trigonal Ca3Ga3SbSi2O14 [P321], CB electrons by HSE06 + SOC => highest power factor normalised by the relaxation time at 300 K 2.8 ×10¹⁰ W/(m K² s), highest power factor normalised by the relaxation time at 600 K 7.5 ×10¹⁰ W/(m K² s), highest power factor normalised by the relaxation time at 900 K 13 ×10¹⁰ W/(m K² s)
tetragonal HfZr2Pd4Sb4 [I-42m], CB electrons by r²SCAN + SOC (remark: The undoped crystal's own electrons and holes change the coefficient by 10 μV/K or more up to 10¹⁸ per cm³ at 600 K and up to 10¹⁹ at 900 K, and the second set's often at heavier doping and lower temperature too. Those values hang on the gap, and on giving electrons and holes the same relaxation time. HSE06 gives these bands a gap of 0.77 eV) => maximum PF/τ at 300 K with a Seebeck coefficient of at least 100 μV/K in magnitude 12 ×10¹⁰ W/(m K² s)